bare m-HfO2(-111) surface, F atom (bonded to 2 Hf of the surface; F-surface Hf 2.04 to 2.53 Å) of the adsorbed product of the step WF5* → WF4* + F* (earlier: WF6 dissociates at its bond to F), at a coverage of 0.76/nm² by r²SCAN ΔSCF on r²SCAN+rVV10 geometries (remark: its lab check passed, but had no case like this; the product may have lower forms) => F 1s BE (vs. E_vac of the adsorbate-free surface, one-point calibration to experiment) 689.28 eV